Simulation summary

1. amorphous InGaZnO₄ (a-InGaZnO₄), O atom (bonded to 1 In, 1 Ga and 2 Zn; to 1 In, 1 Ga and 1 Zn without the defect; 3.58 Å from the defect) at interstitial H (charge +1; as a hydroxyl; nearest metals Zn at 2.5 Å, Zn at 2.5 Å, In at 2.6 Å, In at 2.8 Å and In at 3.1 Å): LAK on r²SCAN geometries (remark: such values missed their lab check; a learned potential made the glass; includes a lasting rearrangement of the glass) ¹⁷O quadrupole coupling constant (C_Q) -2.67 MHz